Simulation summary

r2SCAN run on Fe3Co4 (space group Cm) finished: ρλ along the worst axis = 8.58 ×10⁻¹⁶ Ω m², spin polarization P of the electric current = 70 %
r2SCAN run on Hf2Pd9Zn (space group P4/mmm) finished: ρλ along the worst axis = 27.8 ×10⁻¹⁶ Ω m²
r2SCAN run on Mg5Au4Sn (space group P4/mmm) finished: ρλ along the worst axis = 12.8 ×10⁻¹⁶ Ω m²
r2SCAN run on Pt5InTe (space group P4/mmm) finished: ρλ along the worst axis = 16.5 ×10⁻¹⁶ Ω m²
r2SCAN run on Ta3Mo2Cr (space group Cmmm) finished: ρλ along the worst axis = 17.2 ×10⁻¹⁶ Ω m²
r2SCAN run on Ni5ZnAl4 (space group P4/mmm) finished: ρλ along the worst axis = 9.35 ×10⁻¹⁶ Ω m²
r2SCAN run on MoPd6Ga (space group P4/mmm) finished: ρλ along the worst axis = 50.9 ×10⁻¹⁶ Ω m²
r²SCAN+U run on Ce3HfO7 (space group Cmcm) finished: ρλ along the worst axis = 367 ×10⁻¹⁶ Ω m², spin polarization P of the electric current = 100 %
r2SCAN run on Ba2AuSn2 (space group C2/m) finished: ρλ along the worst axis = 75.8 ×10⁻¹⁶ Ω m²
r2SCAN run on Sr3Au2Zn3 (space group Cmcm) finished: ρλ along the worst axis = 39.2 ×10⁻¹⁶ Ω m²
r2SCAN run on NiIn3 (space group Cmcm) finished: ρλ along the worst axis = 18.8 ×10⁻¹⁶ Ω m²
r2SCAN run on Ba3Ag2Ga4 (space group C2/m) finished: ρλ along the worst axis = 81.8 ×10⁻¹⁶ Ω m²
r2SCAN run on ZrWAl (space group R-3m) finished: ρλ along the worst axis = 35.2 ×10⁻¹⁶ Ω m², spin polarization P of the electric current = 15 %
r2SCAN run on LaRuIrGa2 (space group I-4m2) finished: ρλ along the worst axis = 34.9 ×10⁻¹⁶ Ω m²
r2SCAN run on Ce2AcPt4 (space group Immm) finished: ρλ along the worst axis = 22.1 ×10⁻¹⁶ Ω m²
r2SCAN run on Ni5AgZn6 (space group Cmmm) finished: ρλ along the worst axis = 13.9 ×10⁻¹⁶ Ω m²